First-principles data

When neutral Vac_Pt in Fe2Co2PtNi3 in Pmm2 (32 atoms per supercell) is calculated with optPBE-vdW, the N(E) within ~0.4 eV of EF is 0.918 states/eV per atom, the spin polarisation near the Fermi level is -51.37 %, the net spin magnetic moment per cell is 43.87 μB and the largest atomic spin magnetic moment is 2.901 μB.

We ran r2SCAN+SOC on Sc9Hf6As2N10 in Cm (near configuration) and found that its N(E) within ~0.4 eV of EF is 0.320 states/eV per atom.

We ran HSE on a vanadium-for-Ti substitution (next to 8 Ir) in Ti5MnIr6 in Immm (1 out of 10) and found that its N(E) within ~0.4 eV of EF is 0.337 states/eV per atom, its spin polarisation near the Fermi level is 4.65 %, its net spin magnetic moment per cell is 7.31 μB and its largest atomic spin magnetic moment is 4.085 μB.

We ran GGA-PBEsol on MoCuRu3Ni3 in Pmm2 and found that its N(E) within ~0.4 eV of EF is 1.018 states/eV per atom, its Voigt–Reuss–Hill shear modulus is 96.66 GPa, its Young's modulus E in the Hill approximation is 257.4 GPa, its Γ-point frequency of the computational cell's topmost phonon branch is 280.1 cm⁻¹, its mixing enthalpy with respect to Pmm2 MoRu4Ni3 and Pmm2 MoCu4Ni3 is -19.31 meV per atom and its Poisson's ratio from the Hill-averaged bulk and shear moduli is 0.332.

When Ag8SbP2 in C2/m is calculated with GGA-PBEsol, the N(E) within ~0.4 eV of EF is 0.241 states/eV per atom.

When Bi_Sc in CrB-type scandium monosilicide (7.14% Bi doping) is calculated with r²SCAN, the N(E) within ~0.4 eV of EF is 0.482 states/eV per atom.

We ran r²SCAN on Mo2Ru3Ni3 in P-6m2 and found that its N(E) within ~0.4 eV of EF is 0.789 states/eV per atom.

We ran r2SCAN+D3(BJ) on Sb_Ta in TaMoS4 in R3m (1 out of 4) (remark: doubtful) and found that its N(E) within ~0.4 eV of EF is 0.228 states/eV per atom.

We ran MS1 on Zr2Ru3NiSi2Ge in Amm2 and found that its N(E) within ~0.4 eV of EF is 0.577 states/eV per atom.

When Cd_Ga in SrPtGa in P-6m2 (1 out of 8) is calculated with HSE, the N(E) within ~0.4 eV of EF is 0.447 states/eV per atom.

When Cr3Au5 in Cmmm is calculated with MS0 (remark: not the ground state), the N(E) within ~0.4 eV of EF is 0.622 states/eV per atom, the spin polarisation near the Fermi level is 44.93 % and the largest atomic spin magnetic moment is 3.839 μB.

We ran r2SCAN+SOC on neutral Vac_Sc (site 2 of 3) in MgSc5Pt4 in P4/mmm (40 atoms per supercell) (remark: doubtful: a label or description may not fit the structure that was computed) and found that its N(E) within ~0.4 eV of EF is 0.630 states/eV per atom.

When neutral Ga_Cu in YCu4Ga8 in C2/m (26 atoms per supercell) is calculated with HSE12s, the N(E) within ~0.4 eV of EF is 0.243 states/eV per atom.

We ran GGA-PBEsol on MgNi2Pd2Ag4 in Immm and found that its N(E) within ~0.4 eV of EF is 0.916 states/eV per atom and its mixing enthalpy with respect to I4/mmm MgPd4Ag4 and I4/mmm MgNi4Ag4 is 13.88 meV per atom.

We ran r2SCAN+D3(BJ)-ATM+SOC on YAu2Al4Si in P4/nmm and found that its N(E) within ~0.4 eV of EF is 0.201 states/eV per atom.

We ran r2SCAN+SOC on N_C in LuB2C in Pbam (1 out of 8) and found that its N(E) within ~0.4 eV of EF is 0.180 states/eV per atom.